copper in Fm-3m, atomic Br adsorbate on the (111)-oriented surface, vicinal (332) face without reconstruction, 11.7 Å terraces separated by close-packed B ledges (triangular microfacets), one bromine atom per 7.6 Å of ledge, Br sitting at the centre of the terrace and bonding to 2 of its Cu atoms by DFT (PBEsol) (remark: converged only to about 0.04 eV) -> ΔΦ relative to the clean surface 0.02 eV